Computed values

1. α-quartz SiO2 (P3221), Al on Si's site next to C on Si's site, net spin 2 μB at charge +1 and 1 μB at charge 0: DD-r²SCAN (remark: such values missed their lab check) vertical photoluminescence energy for electron capture at charge +1 6.58 eV, Franck-Condon photoionization energy for electron release from charge 0 9.94 eV, vertical transition energy for radiative hole capture, initial charge state 0 0.64 eV, vertical valence-band-to-defect transition energy, initial charge +1 4.00 eV
2. corundum (aluminium oxide), As substituting for Al, overall spin moment 0 μB when the defect charge is +2, 1 μB when it is +1: HISS (remark: one charge is never the lowest (negative U); such values missed their lab check) vertical photoluminescence energy for electron capture at charge +2 2.29 eV, Franck-Condon photoionization energy for electron release from charge +1 6.73 eV, vertical transition energy for radiative hole capture, initial charge state +1 2.71 eV, vertical valence-band-to-defect transition energy, initial charge +2 7.15 eV
3. hafnium zirconate (HfZrO4) (Pc), H interstitial defect neighboring C substituting for O, 2Hf+1Zr-coordinated O site (mean 2.11 Å), net spin polarization 1 μB in the 0 charge state and 0 μB in the -1 charge state, -1 state taken in its metastable configuration: HISS (remark: one charge is never the lowest (negative U); the host also self-traps holes; such values missed their lab check) vertical transition energy for radiative hole capture, initial charge state -1 2.27 eV, vertical valence-band-to-defect transition energy, initial charge 0 4.67 eV
4. 4H-carborundum (P6_3mc), C vacancy neighboring vanadium substituting for Si, hexagonal-site C plus hexagonal-site Si, spin moment 2 μB at q = +1, 1 μB at q = 0: DD-r²SCAN (remark: the spin is unsure; such values missed their lab check) vertical photoluminescence energy for electron capture at charge +1 1.38 eV, Franck-Condon photoionization energy for electron release from charge 0 2.38 eV, vertical transition energy for radiative hole capture, initial charge state 0 1.12 eV, vertical valence-band-to-defect transition energy, initial charge +1 2.12 eV
5. monoclinic hafnium dioxide, H interstitial defect neighboring the O vacancy, O site with Hf coordination number 3 and average bond distance 2.08 Å, supercell moment 0 μB for charge +3, 1 μB for charge +2: DFT-r2SCAN (remark: one charge is never the lowest (negative U); the pair isn't bound at some charges; such energies were too low in their lab check) vertical photoluminescence energy for electron capture at charge +3 0.67 eV, Franck-Condon photoionization energy for electron release from charge +2 3.05 eV
6. hexagonal lanthanum(III) oxide (P-3m1), O self-interstitial, spin state with total moment 0 μB for defect charge 0 and 1 μB for defect charge -1, metastable form of the defect at charge -1: HISS (remark: one charge is never the lowest (negative U); the host also self-traps holes; such values missed their lab check) vertical transition energy for radiative hole capture, initial charge state -1 4.55 eV
7. C (Fd-3m), interstitial C, net spin 1 μB at charge -1 and 0 μB at charge -2, in a metastable form at charge -2: HISS (remark: one charge would lose its carrier to a band; such values missed their lab check) vertical transition energy for radiative hole capture, initial charge state -2 6.00 eV
8. c-elemental silicon, F interstitial defect neighboring a substitutional Zn impurity, overall spin moment 2 μB when the defect charge is +1, 1 μB when it is 0: HISS (remark: the spin is unsure; such values missed their lab check) vertical photoluminescence energy for electron capture at charge +1 1.04 eV, vertical valence-band-to-defect transition energy, initial charge +1 0.38 eV
9. beta-gallia, O vacancy neighboring Zr substituting for Ga, mean bond lengths 2.00 Å to the 6 O neighbours of the Ga site and 1.87 Å to the 3 Ga neighbours of the O site, net magnetization 1 μB at charge +2 and 0 μB at charge +1, metastable configuration of charge +2: DFT-r2SCAN (remark: one charge is never the lowest (negative U); the pair isn't bound at some charges; such energies were too low in their lab check) vertical photoluminescence energy for electron capture at charge +2 0.99 eV
10. rhombohedral lanthanum aluminum oxide (R-3c), Fe substituting for Al, overall spin moment 3 μB when the defect charge is +2, 2 μB when it is +1: HISS (remark: the spin is unsure; such values missed their lab check) vertical photoluminescence energy for electron capture at charge +2 4.44 eV, Franck-Condon photoionization energy for electron release from charge +1 6.03 eV, vertical transition energy for radiative hole capture, initial charge state +1 0.13 eV, vertical valence-band-to-defect transition energy, initial charge +2 1.72 eV
11. baddeleyite (zirconium oxide), As substituting for Zr, overall spin moment 0 μB when the defect charge is +1, 1 μB when it is 0: DFT-r2SCAN (remark: one charge is never the lowest (negative U); such energies were too low in their lab check) vertical photoluminescence energy for electron capture at charge +1 0.27 eV, Franck-Condon photoionization energy for electron release from charge 0 3.90 eV
12. α-gallium(III) nitride, N self-interstitial neighboring a H interstitial defect, overall spin moment 0 μB when the defect charge is +2, 1 μB when it is +1: HISS (remark: the pair isn't bound at some charges; such values missed their lab check) vertical photoluminescence energy for electron capture at charge +2 2.50 eV, vertical valence-band-to-defect transition energy, initial charge +2 1.56 eV